{"formula": "Ir(111) surface with a 1/4 ML (2×2) oxygen overlayer in fcc hollow sites", "case": "Ir atom (bonded to H and 9 C) of intact adsorbed (1,3-cyclohexadiene)(methylcyclopentadienyl)iridium, surface coverage 0.98 nm⁻²", "xc": "PBEsol ΔSCF on r²SCAN+rVV10 geometries", "remark": "its lab check passed, but had no case like this; less sure for a transition metal in a compound", "iridium 4f7/2 electron binding energy below the Fermi level after calibration against a single experimental peak [eV]": 61.75, "Ir 4f7/2 binding energy shift relative to the substrate peak [eV]": 0.94}